Calculated properties

Compound & Symmetry & System & Method & Remark & Result \\
\hline
HfSiO$_{4}$ & I4$_{1}$/amd, no. 141 & Y$_{\mathrm{Hf}}$-Vac$_{\mathrm{O}}$ complex, charge 0, spin 1/2, about Cs symmetry, nucleus: O with 1 Si at 1.62 Å, 1 Hf at 2.11 Å and 1 Y at 2.33 Å, 3.5 Å from the atom with the most spin, mean of 2 alike & DD-PBE0 on HSE06 geometries & this charge is never the stable one & isotropic part of the ¹⁷O hyperfine tensor -4.25 MHz; axial component of the ¹⁷O hyperfine tensor, (A∥ − A$_{iso}$)/2 -1.86 MHz; C$_{Q}$(¹⁷O) -3.29 MHz; Voronoi spin population of the atom 0.019 electrons \\
OsAl & Pm-3m, no. 221 & Zn diffusion via vacancies, Os-site substitutional–vacancy pair, vacancy also on the Os site & RPBE on r2SCAN geometries & not checked against measurements & binding energy of the solute–vacancy pair (positive values mean binding) 0.26 eV \\
amorphous InGaZnO_x (In/Ga/Zn molar ratio 1/4/1) & - & O atom (bonded to 1 In and 2 Ga; 2.53 Å from the defect) at an O vacancy (charge +2; the missing O was bonded to 2 Ga and 1 Zn; nearest metals Ga at 1.6 Å, Ga at 2.4 Å, Zn at 2.7 Å, Ga at 3.0 Å and Ga at 3.5 Å) & DFT (r2SCAN) & such values missed their lab check; a learned potential made the glass; includes a lasting rearrangement of the glass & C_Q(¹⁷O) 4.05 MHz; quadrupole asymmetry parameter η 0.52 \\
the reaction AlH(CH3)2* → Al(CH3)2* + H* on Al/Sc-terminated Al3Sc(111) precovered with 3.0 (Cp) per nm² & - & 2.03 nm² cell & r2SCAN+rVV10//rev-vdW-DF2 & the same calculation in rev-vdW-DF2 missed its lab check on clean surfaces' barriers; the surface itself rearranges; may include a further rebuilding of the surface; the clean surface was searched harder than the layer; the clean surface's cell may differ in width & transition-state energy relative to that on the clean surface, both referenced to the gas phase 0.46 eV \\
clean Ru(0001) surface & - & band of the C-H stretch of CH2 bonded to C and two Ru (the lower in wavenumber of 2 such; 2 modes per cell) at the reacting site after the step Et* → CH2=CH2* + H* (earlier: Et is adsorbed alone), supercell cross-section 1.0 nm² & DFT-PBEsol & such values missed their lab check in r2SCAN+rVV10; the product may have lower forms & intensity-weighted ⟨ν̃_harm⟩ 2287 1/cm \\
NiSi$_{2}$ & Fm-3m, no. 225 & Sc diffusion via vacancies, solute Sc substituted for Ni plus an Ni vacancy as the starting pair, whose minimum-energy configuration has Sc on the Si site, rich conditions bounded by the pure elements or by vacancies forming spontaneously, ignoring competing phases & RPBE on r2SCAN geometries & the same calculation in r2SCAN missed its lab check; an upper bound; diffusion in real samples may be far faster & activation energy of diffusion with equilibrium vacancies, Ni-rich 3.58 eV; activation energy of diffusion with equilibrium vacancies, Si-rich 2.64 eV \\
Al$_{2}$O$_{3}$/Al$_{0.25}$Ga$_{0.75}$N(0001) & - & O atom (bonded to 2 Al at 1.84 to 1.87 Å and 1 Ga at 1.85 Å; 3.0 Å from the defect's centre; 0.8 Å into the amorphous Al2O3 from the interface at the Ga face (0001) of Al0.25Ga0.75N) at a Ga dangling bond (backed by three N) with added OH (charge 0; 0.3 Å into the amorphous Al2O3 from the interface at the Ga face (0001) of Al0.25Ga0.75N) in a stack & PBEsol ΔSCF on HSE06 geometries & atoms' shifts narrowly missed their lab check; one small model of the interface; the glass has partly ordered & ΔE$_{B}$(O 1s) relative to the same atom in the defect-free system -0.32 eV; initial-state O 1s binding energy shift relative to the same atom in the defect-free structure -0.34 eV; O 1s ΔBE, final-state part (with defect minus without, same atom) 0.02 eV \\
CH$_{3}$CH$_{2}$I* → CH$_{2}$CH$_{2}$I* + H* on Ir(111) precovered with 4.8 I/nm² & - & cell cross-section 1.03 nm^2 & optB88-vdW//rev-vdW-DF2 & the same calculation in rev-vdW-DF2 missed its lab check on clean surfaces' barriers; the layer rearranges into a higher form than its reference, and a lower one may exist & E$_{a}$ from the adsorbed reactant 1.03 eV; activation energy of the reverse reaction from the separately adsorbed products 0.95 eV; transition-state energy relative to the gas-phase reactant 0.34 eV; transition-state energy relative to that on the clean surface, both referenced to the gas phase 1.24 eV \\
OH-covered monoclinic HfO$_{2}$(-111) (2.3 terminal OH nm⁻², 2.3 bridging OH nm⁻²) & - & band of the bend of OH bonded to two Hf (the higher in wavenumber of 2 such; 2 modes per cell) at the reacting site before the step O-H* + SiCl4 → O-SiCl3* + HCl, supercell cross-section 1.3 nm² & rev-vdW-DF2 & such values missed their lab check in r2SCAN+rVV10 & intensity-weighted ⟨ν̃_harm⟩ 1075 1/cm \\
m-ZrO$_{2}$ & - & F$_{\mathrm{O}}$-Ti$_{\mathrm{Zr}}$ complex, charge -1, spin 1, on the O site with 3 Zr at a mean 2.09 Å, about C1 symmetry, nucleus: Zr with 7 O at 2.09 to 2.27 Å, 3.28 Å from the atom with the most spin & hybrid DFT (HSE06) & - & Voronoi spin population of the atom 0.031 electrons; s contribution to the site's PAW-sphere spin magnetisation 0.003 electrons; d-orbital spin population in the atom's PAW sphere 0.021 electrons \\
amorphous InGaZnO$_{4}$ & - & O atom (bonded to 2 In, 1 Ga and 1 Zn; 3.22 Å from the defect) at an O vacancy with one H 2.4 Å away (charge -1; as H on metal; the missing O was bonded to 3 In and 1 Ga; the metals nearest to the vacant site are Ga at 1.4 Å, In at 1.9 Å, In at 2.1 Å, In at 2.5 Å and Ga at 3.4 Å) & DFT (r2SCAN) & such values missed their lab check; a learned potential made the glass; it may ionize in a larger cell; metals trap two of the electrons, and in HSE06 such forms are almost never as stable as charge +1 & C_Q(¹⁷O) 2.20 MHz; quadrupole asymmetry parameter η 0.79 \\
α-Al$_{2}$O$_{3}$ & R-3c, no. 167 & F$_{\mathrm{O}}$-Ga$_{\mathrm{Al}}$ complex, most stable geometry for each charge state & DFT (r2SCAN) & not checked against measurements & relaxation volume for q = -1, E$_{F}$ at the VBM 14.2 Å3; ΔV$_{rel}$ (q = -1, E$_{F}$ = E$_{C}$) 6.2 Å3; rate of change of the formation energy with equibiaxial tensile strain in (001), charge -1, Fermi level at the top of the valence band -500 meV/%; dE_f/dε for uniaxial stress ∥ [100] (ε > 0 in tension, q = -1, E$_{F}$ = E$_{VBM}$, min. over orientations) -192 meV/%; maximum strain derivative of the defect formation energy over orientations, uniaxial tension along [100], charge state -1, Fermi level at the VBM -166 meV/% \\
amorphous SiOCN with 11 at.% H (Si$_{40}$O$_{40}$N$_{18}$C$_{10}$H$_{14}$ model) & - & reaction Si-O + HCl → Si-Cl + H-O of one molecule with one Si-O bond, one bond selected for low TS and product energies, r = 1.63 Å, CN(attacked Si) = 4 O, CN(leaving O) = 2 Si, angle at the leaving atom 144° & rev-vdW-DF2 on r2SCAN+rVV10 geometries & barely checked against measurements; the glass is a bond-switching model; probably about 0.2 eV too low, to judge by coupled cluster on molecules & E(TS) − E(free molecule) − E(empty glass) 0.38 eV; activation barrier ΔE‡ referenced to the molecule's most stable precursor state at the bond 0.92 eV \\
amorphous InGaZnO_x (In/Ga/Zn molar ratio 4/1/1) & - & O atom (bonded to 3 In and 1 Zn; 2.69 Å from the defect) at interstitial H (charge -1; as H on metal; nearest metals Zn at 1.6 Å, In at 1.9 Å, Ga at 2.8 Å, In at 2.9 Å and Ga at 3.0 Å) & DFT (r2SCAN) & such values missed their lab check; a learned potential made the glass; usually not the lowest form at this charge; includes a lasting rearrangement of the glass & C_Q(¹⁷O) 3.70 MHz; quadrupole asymmetry parameter η 0.79 \\
vapor-phase GeH$_{2}$ insertion into a bond of SnCl$_{2}$ producing Sn(GeH$_{2}$Cl)Cl & - & - & ωB97M-V//ωB97X-D3(BJ) & the bond is only partly broken in the product & 298 K reaction enthalpy -133.0 kJ mol⁻¹; reaction Gibbs energy Δ$_{r}$G at 100 °C and 1 bar -76.8 kJ mol⁻¹; reaction Gibbs energy Δ$_{r}$G at 200 °C and 1 bar -61.4 kJ mol⁻¹; reaction Gibbs energy Δ$_{r}$G at 300 °C and 1 bar -46.2 kJ mol⁻¹; reaction Gibbs energy Δ$_{r}$G at 400 °C and 1 bar -31.0 kJ mol⁻¹ \\
amorphous Ga-Zn oxide (Ga:Zn = 1:5) & - & Zn atom (bonded to 4 O; 3.24 Å from the defect) at interstitial H (charge -1; as a hydroxyl; nearest metals Zn at 2.3 Å, Zn at 2.4 Å, Zn at 2.6 Å, Ga at 2.6 Å and Zn at 2.6 Å) & LAK on r2SCAN geometries & such values missed their lab check; a learned potential made the glass; metals trap two of the electrons, and in HSE06 such forms are almost never as stable as charge +1; includes a lasting rearrangement of the glass & nuclear quadrupole coupling constant C_Q of ⁶⁷Zn 15.5 MHz \\
TiN(001)/m-ZrO$_{2}$(010)/TiN(001) stack with 5.5 extra O atoms per nm² & - & added F atom (bonded to 5 Ti at 2.18 to 2.41 Å; in the electrode's outer plane) at F on N's site (in the electrode's outer plane) in a stack & DFT (r2SCAN) & one small model of the interface & Bader charge on F in the ground state -0.86 e \\
CO on the clean TiO$_{2}$-terminated tetragonal SrTiO$_{3}$(001) surface & - & coverage 0.83 × 10¹⁴ cm⁻², molecular state & r2SCAN+rVV10 & the gap nearly closes, so it's sensitive to the cell and method; the real surface's reconstruction is left out; a bond of the surface opens & E$_{ad}$ (negative values indicate attraction to the surface) -0.99 eV \\
a (001) superlattice of perovskite SrTiO3 and SrHfO3 & - & 1 and 3 cation planes in turn, stress-free, space group Pc, pseudocubic axes a ≤ b & DFT-PBEsol & not checked against measurements & unit cell parameter a 4.045 Å; lattice constant b 4.045 Å; lattice constant c 4.017 Å; V/Z 65.72 Å3; mean interoctahedral B–X–B bond angle 158.8 °; greatest deviation of any interaxial angle from 90° 0.1 ° \\
ordered ZnSe$_{0.25}$S$_{0.75}$ & P-43m, no. 215 & point defect Ir$_{\mathrm{Zn}}$, alloy with an ordered atomic arrangement & hybrid DFT (HSE06) & - & nearest-neighbour distance d$_{NN}$ of Ir (neighbour: S), charge -1 2.31 Å; distance of the Ir atom from the lattice site, charge -1 0.40 Å; nearest-neighbour distance d$_{NN}$ of Ir (neighbour: S), charge -2 2.33 Å; distance of the Ir atom from the lattice site, charge -2 0.73 Å \\
amorphous InGaZnO_x (In/Ga/Zn molar ratio 3/2/1) & - & O atom (of a hydroxyl; neighbours Ga at 1.86 Å (which has 5 O), Ga at 2.02 Å (5 O); H at 1.054 Å; 1.05 Å from the defect) at an O vacancy with two H 2.1 and 4.1 Å away (charge +2; as one H on metal and a hydroxyl; the missing O was bonded to 1 In and 2 Ga; the metals nearest to the vacant site are Ga at 2.4 Å, In at 2.5 Å, Ga at 2.6 Å, In at 3.2 Å and In at 3.3 Å) & HSE06 ΔSCF on r2SCAN geometries & a learned potential made the glass; without the cell's charged background, about 0.2 eV higher per unit of positive charge & ΔE$_{B}$(O 1s) with respect to the pristine-film O average 1.00 eV \\
amorphous Al3O3N & - & reaction Al-N + NH3 → Al-NH2 + H-N of one molecule with one Al-N bond, at one 2.04 Å bond picked for a low transition state, with the attacked Al bonded to 1 O and 3 N, and the leaving N to 4 Al at angles of 107°, 110° and 112° to the bond & PBE0-D3(BJ) on r2SCAN+rVV10 geometries & a learned potential made the glass & theoretical Γ-point band gap of the cell before the molecule is introduced 5.61 eV; theoretical Γ-point band gap of the supercell in the pre-reaction complex 5.16 eV; theoretical band gap E$_{g}$ at Γ for the transition structure 5.32 eV; theoretical E$_{g}$(Γ) of the product cell 5.83 eV \\
the reaction CH3CHCH2* → CH2CHCH2* + H* on Si-terminated IrSi(011) (axes b < a < c) precovered with 5.1 Cl per nm² & - & 1.57 nm² cell & optB88-vdW//rev-vdW-DF2 & not checked against measurements & reaction energy with each species adsorbed separately -0.03 eV \\
θ-TaN(0001), with a full layer of NH in the places of the next N & - & O atom (in ClMoO2; bonded to Mo; accepting 2 H bonds from N; one of 2 alike) of the adsorbed product of the step N-H* + MoO2Cl2 → N-MoO2Cl* + HCl, 1.12 nm⁻² coverage & r2SCAN+rVV10 & an idealized termination; the program warned about the relaxation's electronic state; the product may have lower forms & O-Mo bond distance 1.71 Å; d$_{min}$(H···A) for H-bonds accepted from N 2.19 Å; z − z(top heavy atom of the adsorbate-free surface) 2.5 Å \\
the reactant complex of the gas-phase ligand exchange Ti(C2H5)2F2 + Zn(C2H5)2 → Ti(C2H5)3F + Zn(C2H5)F & - & singlet & r2SCAN-D4//ωB97X-D3(BJ) & not checked against measurements & ΔH(298 K) relative to separated reactants -22.6 kJ mol⁻¹ \\
Si(100)-(2×1), with one NH2 and one H on each dimer, and every NH2 on the same side of the row & - & band of the C-C stretch of CH3 bonded to C (mixed with the rock of CH3 bonded to C; the higher in wavenumber of 2 such; one mode per cell) at the reacting site after the step N-H* + Hf(NEtMe)4 → N-Hf(NEtMe)3* + HNEtMe, 1.2 nm² cell & rev-vdW-DF2 & not checked against measurements; the product may have lower forms & surface-normal component of the infrared intensity per cell 1.4 km/mol \\
gaseous MoC4F6O4 in the saturated vapor over solid Mo2(O2CCF3)4 & - & crystalline molecular solid, P-1 symmetry, primitive-cell Z = 1 & PBE0-D4//rev-vdW-DF2 & the same calculation in rev-vdW-DF2 missed its lab check on differences between like compounds; melting and decomposition are ignored; this method overstates metal-organics' vapor pressures, on average over tenfold; a very soft mode may overstate the entropy and pressure & vapor mole fraction y$_{i}$ at P$_{sat}$ = 1 Torr 2.8e-26 \\
Al & Fm-3m, no. 225 & Rh diffusion via vacancies, Al-site substitutional–vacancy pair, vacancy also on the Al site & RPBE on r2SCAN geometries & the same calculation in r2SCAN missed its lab check on differences between solutes & diffusion activation energy at the equilibrium vacancy concentration 1.86 eV; activation energy of diffusion at a fixed vacancy concentration 1.31 eV \\
bare Cu(100) & - & C atom (bonded to O and Mo; one of 4 alike) of intact adsorbed Mo(CO)6, coverage 0.99 per nm² & r2SCAN ΔSCF on r2SCAN+rVV10 geometries & its lab check passed, but had no case like this; at best metastable, as a reacted form is lower & C 1s core-level binding energy relative to E$_{F}$ (calibrated against one experimental peak) 286.17 eV \\
MgO & Fm-3m & B on Mg's site, charge 0, C3v symmetry, local vibrational mode: the highest of 2 & DFT (r2SCAN) & its lab check passed, but had no case like this & Δω$_{harm}$ (¹¹B→¹⁰B at defect B) 26.0 1/cm \\
non-crystalline Ga-Zn oxide of metal composition Ga:Zn = 1:1 & - & O atom (bonded to 3 Ga; 3.11 Å from the defect) at an O vacancy holding two H (charge 0; as two H on metals; the missing O was bonded to 2 Ga and 1 Zn; nearest metals Ga at 1.8 Å, Ga at 1.9 Å, Zn at 2.4 Å, Zn at 2.6 Å and Ga at 3.4 Å) & LAK on r2SCAN geometries & such values missed their lab check; a learned potential made the glass; includes a lasting rearrangement of the glass & C_Q(¹⁷O) 4.79 MHz \\
zircon (ZrSiO$_{4}$) & - & point defect Nb$_{\mathrm{Zr}}$ & DFT (r2SCAN) & the spin is unsure; this charge state isn't settled & local magnetic moment on the Nb atom in charge state 0, within its PAW sphere 0.80 Bohr magnetons \\